## bare Ru(0001), surface Ru atom (bonded to H and 9 Ru; level with the adsorbate-free surface's top heavy atom; one of 2 alike) beside reacted SiH2(NMe2)2 (split into C4H13N2Si (on Ru) and H (on Ru)), coverage 0.99 per nm²
r2SCAN+rVV10 results
remark: other products may be lower
bond length Ru-H: 1.92 Å
shortest bond length Ru-Ru: 2.57 Å
longest bond length Ru-Ru: 2.73 Å